Calculated properties

- Ga on Al's site near the interface of Al2O3 on GaN(0001), 1.7 Å into the amorphous Al2O3 from interface 1, the Ga face, (0001), of GaN against Al2O3, at a site bonded to 5 O: HSE06 (remark: one site in one model; shallow levels aren't counted; includes a wider rearrangement of the stack) charge state stable throughout the band gap of GaN 0.00 e
- (V_N + S) near the interface of polar-oriented GaN with overlying Si3N4, 1.4 Å from the Si3N4/Ga-face GaN(0001) interface (interface 1), on the GaN side: HSE06 (remark: one site in one model; shallow levels aren't counted) charge state stable throughout the band gap of GaN 1 e